Calculated properties

When B1 Cu2 Ga1 S4 [C2, No. 5] is calculated with PET-OMAD-S (machine-learned potential), the volume is 15.9 Å³ per atom.
We ran DFT (PBEsol) on the (110) surface of Hf5Zn3 [P4/mmm] (11.3 Å film) and found that its density of states within about 0.2 eV of the Fermi level is 0.934 states/eV per atom.
When Ga2AlAsTe2S [Cm] is calculated with r2SCAN meta-GGA, the formation energy is -0.58 eV per atom.
When Ag1 Ga1 Zn1 [P3m1, No. 156] is calculated with WC (remark: doubtful), the density of states within about 0.4 eV of the Fermi level is 0.336 states/eV per atom.
We ran rSCAN on Ga1 In2 N3 [Imm2, No. 44] and found that its computed band gap is 0.41 eV.
We ran r²SCAN+D3(BJ) on a two-dimensional structure of Hf2 Se6 Ti1 [P-31m, No. 162] (1-layer) and found that its formation energy is -1.37 eV per atom.
We ran DFT (PBEsol) on the (010) surface of FeGaGe [Fddd] (8.5 Å film) and found that its work function is 4.40 eV.
When neutral ruthenium on the gallium site (next to 3 Ru and 6 Sc) in Ga1 Ru1 Sc1 [P-62m, No. 189] (27 atoms per supercell) is calculated with r2SCAN meta-GGA, the mean outward shift of the defect site's first shell of neighbours is -0.044 Å and the largest shift of a host atom is 0.112 Å.
When a neutral missing cobalt atom in B2 Co3 Lu1 [P6/mmm, No. 191] (36 atoms per supercell) is calculated with EV93, the density of states within about 0.4 eV of the Fermi level is 0.562 states/eV per atom.
When germanium at the tin position in Ca6 F1 N1 Sn2 [I4/mmm, No. 139] (site fraction 1/6) is calculated with ωB97X, the computed widest gap near the Fermi level is 3.977 eV and the computed gap between filled and empty levels is 3.977 eV.
When HfTiZr2Se2Te6 [P1] is calculated with r²SCAN+D3(BJ), the density of states within about 0.4 eV of the Fermi level is 0.271 states/eV per atom and the energy of mixing from HfZrSeTe3 and TiZrSeTe3 in the Cm structure is 3.329 meV/atom.
We ran r²SCAN+SOC on U2CoPtSn [Pmc21] (remark: doubtful) and found that its net magnetic moment is 0.18 μB per atom.
We ran HSE06 hybrid DFT on the (100) surface of WTiSiGe3 [C2] (10.5 Å film) and found that its computed band gap is 0.00 eV.
When ZrTiSiGe [Pm] is calculated with r2SCAN meta-GGA, the shortest distance between two atoms is 2.469 Å.
When Al3 In3 P5 Sb1 [P3m1, No. 156] is calculated with r2SCAN meta-GGA, the lattice constant a is 8.168 Å and the lattice constant c is 20.24 Å.
When platinum at the rhodium position in Ag2 Rh1 Sr5 [P-1, No. 2] (site fraction 1/4) is calculated with r2SCAN meta-GGA, the lattice constant a is 7.511 Å, the lattice constant b is 8.409 Å, the lattice constant c is 9.885 Å, the mean distance from the doped site to its 6 nearest neighbours is 3.007 Å and the change in volume per atom is 0.553 %.